crystal; symmetry; theory; energy of mixing from AlN and InN in the Fm-3m structure [meV/atom]
ordered Al0.5In0.5N; #123; PBE+D3; 303.4